Calculated properties

| crystal | system | functional | dav(Co–O_ligand) [angstrom] | mean Co–O(H2O) bond length [angstrom] | number of H-bonds donated by the solute to the outer waters | no. of H-bonds accepted from outer H₂O |
|---|---|---|---|---|---|---|
| aqueous species Co(H2PO2)(H2O)5⁺ | octahedral, quartet, ligand bound by 1 O; ligand, in any protonation state: hypophosphite | B3LYP-D4/C-PCM with 12 explicit outer waters | 2.097 | 2.146 | 8 | 5 |